| Formula | System | Theory | Remark | Infrared intensity (per cell, field normal to the surface) [km/mol] |
|---|---|---|---|---|
| low-cristobalite SiO<sub>2</sub>(101) (single-silanol coverage: 4.9 nm⁻²) | band of the symmetric C-H stretch of CH3 bonded to Si (2 modes per cell) at the reacting site after the step O-H* + SiMe3(NEt2) → O-SiMe2(NEt2)* + CH4, 1.6 nm² surface cell | DFT (PBEsol) | not checked against measurements; the product may have lower forms | 6.3 |